Computed values

According to DFT-HSE06, RbAlTiO4 (Pna21) has a computed least direct gap of 6.15 eV and a computed band gap with spin-orbit coupling of 6.15 eV.
According to G₀W₀@r²SCAN (with r²SCAN's spin-orbit coupling added), rhombohedral LiScTe2 (#166) has a computed least direct gap by G0W0 with spin-orbit coupling of 2.15 eV and a computed excess of the least direct gap over the band gap by G0W0 with spin-orbit coupling of 0.78 eV.
According to DFT-r2SCAN, the (0001) surface of Zr10C5As6 (R-3m) has a surface energy of 0.33 J/m².
According to DFT-r2SCAN, B2 ScCu has a bulk modulus of 96 GPa.
According to r²SCAN+U, orthorhombic Ti3Sn9O16 (#21) has a volume of 15.8 Å³ per atom.
According to DFT-PBEsol, monoclinic ScZr2C3 (#12) has a bulk modulus of 209 GPa.
According to r²SCAN+rVV10, BaLuAgTe3 (Cmcm) has a volume of 31.3 Å³ per atom.
According to DFT-r2SCAN, rhombohedral Sc6As5Se (#160) has a net magnetic moment of 0.00 μB per atom.
At the DFT-HSE06 level, rhombohedral CaBi2Se4 (#166) shows a computed least direct gap of 1.31 eV.
According to r²SCAN+rVV10, trigonal K2NiC2 (#164) has a net magnetic moment of 0.00 μB per atom.
At the DFT-r2SCAN level, orthorhombic YGe (#63) shows a volume of 22.9 Å³ per atom.
At the DFT-r2SCAN level, orthorhombic LiCuP2N4 (#20) shows a formation energy of -0.57 eV per atom.
According to DFT-r2SCAN, tetragonal W4Mo (#87) has a shear modulus of 153 GPa and a Young's modulus of 395 GPa.
According to HSEsol, Na2GaAlSe4 (I-42m) has a computed band gap of 3.06 eV.
According to DFT-r2SCAN, orthorhombic AgCdVO4 (#62) has a net magnetic moment of 0.00 μB per atom.
According to HSEsol, rhombohedral Al2SeS (#160) has a net magnetic moment of 0.00 μB per atom.